Crystal & System & Functional & Remark & Isotropic ⁶⁹Ga hyperfine coupling [MHz] & Principal ⁶⁹Ga hyperfine value (smallest in size) [MHz] & Principal ⁶⁹Ga hyperfine value (middle in size) [MHz] & Principal ⁶⁹Ga hyperfine value (largest in size) [MHz] \\
\hline
Ga₂O₃ (amorphous) & Ga atom (neighbours O at 1.82, 1.83, 1.85 and 1.85 Å; nearest metal Ga at 2.96 Å; 2.15 Å from the defect) at an O vacancy holding one H (charge 0; as H on metal; the missing O was bonded to 3 Ga; nearest metals Ga at 2.2 Å, Ga at 2.4 Å, Ga at 2.6 Å, Ga at 3.1 Å and Ga at 3.3 Å) & r²SCAN & not checked against measurements; a learned potential made the glass; this method's Ga and In couplings were 30 to 70% too small in two measured radicals; the isotropic part lacks core polarization; this form is never the stable one in HSE06 & -13.9 & -13.6 & -13.9 & -14.3 \\